DFT results

LuTiO₃Cl (space group No. 12) (at 600 K) was studied in r2SCAN, where its median speed (heat carriers along the best direction) equals 2.2 km/s and its median lifetime (heat carriers along the best direction) equals 2.2 ps.
Cu₂GeSe₃ (copper germanium selenide) (space group No. 9) was studied in r2SCAN, where its vibrational free energy (50 K) equals 27 meV/atom, its vibrational free energy (100 K) equals 22 meV/atom, its vibrational free energy (200 K) equals -1 meV/atom, its vibrational free energy (298 K) equals -34 meV/atom, its vibrational free energy (600 K) equals -180 meV/atom and its vibrational free energy (1000 K) equals -433 meV/atom.
Within r2SCAN, Ni₃B (trinickel boride) (space group No. 62) is found to have a rms displacement at 298 K (Ni, a) of 0.070 Å, a rms displacement at 298 K (Ni, b) of 0.064 Å, a rms displacement at 298 K (Ni, c) of 0.070 Å, a rms displacement at 298 K (B, a) of 0.069 Å, a rms displacement at 298 K (B, b) of 0.082 Å and a rms displacement at 298 K (B, c) of 0.084 Å.
Conduction electrons in MoO₂F₂ (molybdenum difluoride dioxide) (space group No. 26) was studied in r2SCAN + spin-orbit coupling, where its highest power factor over relaxation time (300 K) equals 12 ×10¹⁰ W/(m K² s), its highest power factor over relaxation time (600 K) equals 23 ×10¹⁰ W/(m K² s) and its highest power factor over relaxation time (900 K) equals 33 ×10¹⁰ W/(m K² s).